Simulation summary

ZrPt$_2$S$_2$Se$_4$ in Cm, 2D sheet, 2-layer slab / sX-LDA (remark: doubtful) / IP: 6.10 eV